First-principles data

(100) Co4FeMnGe2 surface (P4/mmm) / r2SCAN meta-GGA / meta-GGA (r2SCAN) adsorption energy for *H: -0.84 eV / meta-GGA (r2SCAN) adsorption energy for *N: -0.87 eV / hydrogen adsorption energy minus nitrogen adsorption energy with the r2SCAN meta-GGA functional: 0.03 eV
NiCuF4 (Cmmm) / r2SCAN meta-GGA / total magnetic moment per atom: 0.00 Bohr magnetons per atom
CdI2O6 (Aea2) / r²SCAN+rVV10 / E_form: -0.65 eV per atom
Ir3Pt on Ir(111) / RPBE / lowest ΔE for place exchange with the second layer: 0.74 eV / ΔE(OH) − ΔE_scaling(OH): 0.18 eV / electrode potential for dissolution: 1.16 V